Calculated properties

MS1 run on Ba2Ca7Se3Te6 (space group Cm, monoclinic) (remark: doubtful: it includes the strain energy of another functional's geometry) finished: formation energy = -1.9 eV per atom